Computed values

r²SCAN predicts that EuGe2-type CaSi₂ in P3̄m1, no. 164 has a density of 2.49 g/cm³, a formation energy ΔEcp relative to the most competing phases of 20 meV per atom and a total density of states (TDOS) at EF of 0.16 per eV per atom. When CaSi2 (C12, R-3m) is measured, the density is 2.5 g/cm³.
r²SCAN+U with the gap of HSE06, with independent particles predicts that Ba₂V₃O₈(OH) in P2₁/m, no. 11 has a thin-film extinction coefficient (k) at λ = 193 nm of 0.74 and a real part of the film's complex refractive index at 193 nm of 2.30.
r²SCAN gives LuZrN2 in R-3m a shear elastic modulus of 169 GPa and a Young's modulus E of 407 GPa.
r²SCAN gives Sc₆RhTe₂ in P6̄2m, no. 189 a width of the hyperbolic energy window of 0.00 eV, a chroma √(a*² + b*²) of 10, a CIELAB L* of 71.9, a CIE a* of 7, a b* color value (+ yellow, − blue) of 7 and a smallest principal value of ħω_p of 1.48 eV.